First-principles data

With r2SCAN, we obtain for Sc3Bi2N2 in R-3m a G of 32 GPa and an elastic modulus (E) of 80 GPa.
With r²SCAN+rVV10, we obtain for Li4GeSe4 in Pnma a G of 14 GPa and an elastic modulus (E) of 36 GPa.
With r2SCAN, we obtain for ordered KTa0.5Nb0.5O3 in P-1 a G of 23 GPa and an elastic modulus (E) of 59 GPa.
Calculations on Ca2MgSi3 in Pnnm with PBEsol yield a G of 40 GPa and an elastic modulus (E) of 98 GPa.
Calculations on SrLaV2O6 in Fm-3m with r2SCAN yield a G of 103 GPa and an elastic modulus (E) of 264 GPa.
With r2SCAN, we obtain for AgZn2InS4 in I-42m a G of 23 GPa and an elastic modulus (E) of 63 GPa.
Calculations on KSi18As6 in P-31m with r2SCAN yield a G of 16 GPa and an elastic modulus (E) of 42 GPa.
With r²SCAN+rVV10, we obtain for K2MoO(O2)F4 in Cmc2_1 a G of 11 GPa and an elastic modulus (E) of 29 GPa.
In experiments on TiO2 (P42/mnm), the Young's modulus is 284.2 GPa (density 4250 kg/m3, read from graph). In experiments on TiO2 (rutile, P42/mnm), the shear modulus is 112.4 GPa (298 K, isotropic average). Calculations on TiO2 in C2/m with r2SCAN yield a G of 68 GPa and an elastic modulus (E) of 181 GPa.
Calculations on LiCuO2 in P2_1/c with r²SCAN+U+rVV10 yield a G of 65 GPa and an elastic modulus (E) of 159 GPa.
Calculations on Gd16Ga8O35 in P1 with r2SCAN yield a G of 56 GPa and an elastic modulus (E) of 146 GPa.
Calculations on RbCaAl3Si5O16 in P3 with r²SCAN+rVV10 yield a G of 33 GPa and an elastic modulus (E) of 83 GPa.
With r²SCAN+rVV10, we obtain for W2Tc2O13 in P-1 a G of 36 GPa and an elastic modulus (E) of 84 GPa.
When Ru (P63/mmc) is measured, the shear modulus is 176 GPa and the Young's modulus is 414 GPa (hcp, 293 K, static). With r2SCAN, we obtain for Ru a G of 210 GPa and an elastic modulus (E) of 522 GPa.
Calculations on Sr16AcBi8Sc7O48 in P-1 with r2SCAN yield a G of 71 GPa and an elastic modulus (E) of 180 GPa.
With r2SCAN, we obtain for Mg15NiSi16As32 in P2 a G of 32 GPa and an elastic modulus (E) of 84 GPa.
With r2SCAN, we obtain for PdPtGaAl in P2_1 a G of 73 GPa and an elastic modulus (E) of 192 GPa.
With r2SCAN, we obtain for Lu4Ni3Si3I in P-6m2 a G of 39 GPa and an elastic modulus (E) of 101 GPa.
With r2SCAN, we obtain for TaW3C4 in P-6m2 a G of 248 GPa and an elastic modulus (E) of 609 GPa.
With r2SCAN, we obtain for Ba2ZnO3 in Imm2 a G of 30 GPa and an elastic modulus (E) of 79 GPa.
With r²SCAN+D4, we obtain for LaBr2 in P-3m1 a G of 7 GPa and an elastic modulus (E) of 19 GPa.
With r2SCAN, we obtain for NaGeS2 in P-1 a G of 13 GPa and an elastic modulus (E) of 31 GPa.
With r²SCAN+rVV10, we obtain for MgZr4Pt4Au2Pb4Sn in I-4 a G of 32 GPa and an elastic modulus (E) of 89 GPa.
With r2SCAN, we obtain for Cs2ZnTiTe4 in Fddd a G of 5 GPa and an elastic modulus (E) of 14 GPa.